First-principles data

compound, case, method, remark, result
AlI2 adsorbed on Al-terminated RuAl(100), -, RPBE//rev-vdW-DF2, the same calculation in rev-vdW-DF2 missed its lab check, "formation energy with Al(s), HI(g) and H2(g) as reference states -2.59 eV"
amorphous Na2Si2O5 with one added Ag atom, "charge 0, mean over cells", DD-PBE0 on r²SCAN geometries, not checked against measurements; a learned potential made the glass, migration barrier over 10 Å from the lowest-energy site 1.29 eV
elementary step WOF4* + SiI3* → WOF3* + SiFI3* on Si-terminated tetragonal WSi2(112), -, rev-vdW-DF2, this method puts whole depositions too far uphill, "reaction energy E_rxn, non-interacting separate adsorbates -0.96 eV"
Al(Me-amd)(CH3)2 adsorbed on Ni(111), "Me-amd: N,N'-dimethylacetamidinate", detailed balance with unit sticking on optB88-vdW//rev-vdW-DF2, the same calculation in rev-vdW-DF2 missed its lab check on binding energies, log10(k_des/s⁻¹) at 200 °C 1.3; log10(k_des/s⁻¹) at 300 °C 4.7; log10(k_des/s⁻¹) at 400 °C 7.1
gas-phase dissociation Si(NMe2)(OMe) → Si(NMe2) + OCH3, -, B2GP-PLYP-D3(BJ)//ωB97X-D3(BJ), not checked against measurements, bond dissociation energy (BDE) at 0 K 4.56 eV
bare ruthenium(0001), "reaction EtOH → OEt* + H* (by O-H scission; EtOH = ethanol), 1.01 nm² cell, gas at 10 Pa", transition-state theory on rev-vdW-DF2//r²SCAN+rVV10, this method missed its lab check on sticking probabilities; with estimated vibrations, "log10 of the first-order rate constant for reaction of the adsorbed species, in s⁻¹, at 250 °C 8.0"
gaseous SF2⁺, "doublet, cation of: sulfur difluoride", ωB97X-D3(BJ), -, Hirshfeld partial charge on sulfur 0.83 e; Hirshfeld charge q(F) per atom 0.09 e; net Hirshfeld spin population at the S site 0.75; Hirshfeld spin density on each fluorine atom 0.12
SiBr2 adsorbed on the Si-terminated C54 TiSi2(111) surface, -, rev-vdW-DF2, "this method missed its lab check; some starts fell apart, so it may be short-lived", binding energy to the surface (negative if bound) -2.04 eV; E_f [HBr(g)/SiH4(g)/H2(g) reference] -2.26 eV
gaseous CuS⁺, cation of: copper monosulfide, ωB97M-V//ωB97X-D3(BJ), -, multiplicity of the most stable spin state 3
gaseous Ni(MeCp), name: (methylcyclopentadienyl)nickel, binary-encounter-Bethe (BEB) theory on Hartree-Fock orbitals with an ωB97M-V threshold, not checked against measurements; Hartree-Fock's electronic state may differ from DFT's, total cross section for ionization by electron impact at 50 eV 15.7 Å²; total cross section for ionization by electron impact at 70 eV 16.9 Å²; total cross section for ionization by electron impact at 100 eV 16.8 Å²; total cross section for ionization by electron impact at 200 eV 14.0 Å²; total cross section for ionization by electron impact at 500 eV 8.69 Å²; total cross section for ionization by electron impact at 1000 eV 5.42 Å²
α-AlF3(01-12) + 1 AlF3, "reaction Al(NMe2)* + F* + Ga(NMe2)3(g) → Al(NMe2)2* + GaF(NMe2)2(g) at the added Al atom (originally bonded to 5 F), 1.92 nm² cell", HSE06-D3(BJ)//r²SCAN+rVV10, not checked against measurements, reaction energy of the ligand uptake step 0.09 eV
interstitial H in amorphous In-Ga-Sn-Zn oxide (In:Ga:Sn:Zn = 2:1:1:2), "charge -1, with H bonded to In at 1.75 Å, and 2.54 Å from the nearest O", r2SCAN, a learned potential made the glass; this method's wavenumbers just missed their lab check, highest H vibrational frequency in the harmonic approximation 1675 cm-1; Bader atomic charge of H -0.39 e